DFT results

1. diamond (carbon), substitutional Hg atom, charge -1, spin 1/2, about C3v symmetry, nucleus: C with 3 C at 1.49 Å and 1 Hg at 1.96 Å, with the most spin: HSE06 ¹³C Fermi contact term a 68.2 MHz, ¹³C anisotropic hyperfine parameter b (A∥ = a + 2b) 52.7 MHz, Voronoi spin population of the atom 0.421 electrons, s contribution to the site's PAW-sphere spin magnetisation 0.019 electrons, spin-up minus spin-down p occupation in the atom's PAW sphere 0.285 electrons
2. 4H-silicon carbide, complex formed by a vacant C site and vanadium on the Si site, 4H polytype, charge -2, spin 1/2, on the hexagonal site of C and the quasi-cubic site of Si, about Cs symmetry, nucleus: C with 3 Si at 1.84 to 1.85 Å and 1 V at 2.12 Å, 2.12 Å from the atom with the most spin, mean of 2 alike: PBEsol on HSE06 geometries ¹³C Fermi contact term a -9.20 MHz, ¹³C anisotropic hyperfine parameter b (A∥ = a + 2b) 1.39 MHz, Voronoi spin population of the atom 0.009 electrons